First-principles data

- α-Al2O3 [R-3c], Ca on Al's site next to Ca on Al's site, charge -1, spin 1/2, about C1 symmetry, nucleus: O with 2 Al at 1.85 to 1.92 Å and 2 Ca at 2.12 to 2.22 Å, with the most spin: DD-PBE0 on HSE06 geometries isotropic hyperfine interaction with the oxygen-17 nucleus -74.5 MHz, ¹⁷O anisotropic hfi parameter (A∥ − a)/2 -85.6 MHz, e²qQ/h for ¹⁷O -9.20 MHz, Voronoi spin population of the atom 0.524 electrons